DFT results

1. Ni2GeSi in Pmc21, (010) surface, 11.3 Å film: GGA-PBEsol mean distance to the nearest neighbour 2.282 Å, distance between the film's outermost nuclei 9.869 Å, shortest distance between two atoms 2.213 Å